First-principles data

At the HSE level, a substitutional Tl atom (TlSi) in elemental silicon (Si) (charge 0, spin 1/2, about C3v symmetry, nucleus: Si with 4 Si at 2.35 to 2.36 Å, 5.82 Å from the atom with the most spin, mean of 3 alike) (remark: probably depends on the cell's size; the isotropic part lacks core polarization) shows an isotropic ²⁹Si hyperfine coupling a of -2.78 MHz and an axial ²⁹Si hyperfine coupling b (A∥ = a + 2b) of -1.76 MHz.